Simulation summary

r²SCAN gives CdFe13Pr6 (I4/mcm, no. 140) a site moments without 4f moments (Cd) of 0.13 μB. r²SCAN predicts that Co15Ga2Pr2 (R-3m, no. 166) has a site moments without 4f moments (Pr) of -0.22 μB and a site moments without 4f moments (Ga) of -0.04 μB. r2SCAN+U gives orthorhombic holmium manganite a site moments without 4f moments (Mn) of 3.34 μB. r²SCAN predicts that Mn6Sn6Tb (P6/mmm, no. 191) has a site moments without 4f moments (Tb) of -0.21 μB and a site moments without 4f moments (Mn) of 3.74 μB. r2SCAN+U gives Dy2V2O7 (Fd-3m) a site moments without 4f moments (V) of 0.85 μB. r²SCAN gives O12Pm6Tc (R-3, no. 148) a site moments without 4f moments (Tc) of 0.57 μB. r²SCAN predicts that HoIrO6Sr2 (C2/m, no. 12) has a site moments without 4f moments (Ir) of 0.86 μB. r²SCAN predicts that Fe4Ge2Tm (Pnnm, no. 58) has a site moments without 4f moments (Tm) of -0.10 μB and a site moments without 4f moments (Ge) of -0.05 μB. r²SCAN gives B4Co11Tb3 (P6/mmm, no. 191) a site moments without 4f moments (B) of -0.03 μB. r2SCAN+U predicts that Tb5Mn2O12 (C2/m) has a site moments without 4f moments (Mn) of 2.56 μB. r2SCAN+U predicts that PrNiO3 (Pnma) has a site moments without 4f moments (Ni) of 1.18 μB. r²SCAN gives NpO4Pm (P4/mbm, no. 127) a site moments without 4f moments (Np) of 1.82 μB and a site moments without 4f moments (O) of -0.05 μB. r2SCAN+rVV10 gives Cs3PuS8Tm3 (R-3m, no. 166) a site moments without 4f moments (Pu) of 4.00 μB. r2SCAN+rVV10 predicts that Bi3CuNd5 (P63/mcm, no. 193) has a site moments without 4f moments (Cu) of 0.07 μB. r2SCAN+U predicts that SmMnTeO6 (Cc) has a site moments without 4f moments (Mn) of 3.36 μB. r²SCAN predicts that AsCoNdO (P4/nmm, no. 129) has a site moments without 4f moments (Co) of 0.64 μB.